r²SCAN run on oxygen-vacancy–chlorine complex near the interface of an amorphous Al2O3 film on amorphous InGaZnO4, 2.4 Å into the amorphous InGaZnO4 from interface 1 (remark: one site in one model; not checked against measurements) finished: energy required to remove the Cl atom to a free neutral atom at fixed defect charge +1 = 4.08 eV
HISS run on As dangling bond (backed by one Al, one Ga and one In) with added Cl near the interface of Al2O3 on As-terminated In0.5Ga0.5As(001), 0.8 Å into the In0.5Ga0.5As from interface 2, the lower As-terminated (001) face of In0.5Ga0.5As against Al2O3 (remark: one site in one model; the site was built around H, so may be tight; a lower structure may be missing; the passivant doesn't stay bonded at the defect; the defect moves or rebonds away from this site; not checked against measurements) finished: energy required to remove the Cl atom to a free neutral atom at fixed defect charge -1 = 2.74 eV